CsMnN2 (Cmce)
functional: r2SCAN
largest atomic moment: 1.10 μB
magnetisation: 0.00 T
size of the spin polarisation at Fermi level: 0.00 %
lead of parallel spins over the best other order: -128 meV per magnetic atom